DFT results

At the r²SCAN+D3(BJ)+SOC level, a Cu dopant on a Pd site (CuPd) in pyrite-type PdN$_{2}$ (1 of 16 replaced) (remark: doubtful) shows a substitution energy of 0.3 eV. According to r2SCAN, a neutral Co vacancy (VCo) in a sheet of CoFCl (supercell of 36 atoms) (remark: doubtful: it relaxed to a cell whose proportions differ from the given one's by over 8%) has an ionization potential of 6.8 eV. According to r²SCAN+D3(BJ), Zr2Pd4ZnAl [P-3m1] has a density of states within about 0.4 eV of the Fermi level of 0.544 states/eV per atom. According to PBEsol, a Ca dopant on a La site (CaLa) (next to 4 La and 12 Pt) in La$_{3}$YPt$_{8}$ [Cm] (1 of 9 replaced) (remark: doubtful: the average over energy may be far from the value at the Fermi level itself, and can even change the other way) has a density of states within about 0.4 eV of the Fermi level of 0.512 states/eV per atom. According to r2SCAN, a Sn dopant on a Si site (SnSi) (site 3 of 3) in Ca$_{4}$Au$_{5}$Si$_{3}$ [Cm] (1 of 9 replaced) has a density of states within about 0.4 eV of the Fermi level of 0.303 states/eV per atom. At the r²SCAN+SOC level, a Rh dopant on a Co site (RhCo) (site 3 of 3) in Co$_{3}$PtAl$_{4}$ [P4/mmm] (1 of 12 replaced) shows a density of states within about 0.4 eV of the Fermi level of 0.433 states/eV per atom. According to HSE06, the (110) surface of HfNH [F-43m] (7.0 Å film) has a surface energy of 1.5 J/m². According to Stillinger-Weber (force field), Hg$_{4}$ZnCd$_{5}$S$_{6}$Te$_{4}$ [Cm] has a volume of 28 Å³ per atom. At the PET-MAD-S 1.6 (machine-learned potential) level, the neutral Au self-interstitial ($\mathrm{Au_{i}}$) in Pd$_{11}$Au$_{4}$In$_{9}$ [Cmmm] (relative to the pure elements, supercell of 48 atoms) shows a defect formation energy of 1.9 eV. At the PBEsol level, a Ga dopant on an In site (GaIn) (6-fold site) in In$_{3}$S$_{4}$ [I4$_{1}$/amd] (1 of 12 replaced) shows a substitution energy of 0.0 eV. According to PBEsol, a (11$\bar{2}$0)-oriented surface of BaSrPd$_{2}$P$_{2}$ [P$\bar{3}$m1] (thickness t = 8.3 Å) has a surface energy of 1.0 J/m². At the TM level, BaSr$_{3}$Au$_{2}$O [Immm] shows a density of states within about 0.4 eV of the Fermi level of 0.592 states/eV per atom.